{"compound": "rhombohedral SnAsTe3", "space_group": "R3m", "system": "2D slab, 2-layer stack", "method": "DFT (LDA)", "work function [eV]": 5.10}
{"compound": "monoclinic In6AsSb5", "space_group": "C2", "system": "neutral Sb vacancy (site 2 of 5), 36-atom supercell", "method": "DFT-HSE06", "computed gap between filled and empty levels [eV]": 0.000}
{"compound": "monoclinic Rh5Sn(010) slab", "space_group": "C2/m", "system": "5.8 Å thin film", "method": "vdW-DF-cx", "density of states within about 0.2 eV of the Fermi level [states/eV per atom]": 1.694}
{"compound": "trigonal Ti6Ta2Mo(11-20) slab", "space_group": "P-3", "system": "15.7 Å thin film", "method": "DFT-PBEsol", "density of states within about 0.2 eV of the Fermi level [states/eV per atom]": 1.199}